r2SCAN+rVV10 gives ZnBe$_3$Se$_4$ in #121 an energy of formation of -0.90 eV per atom.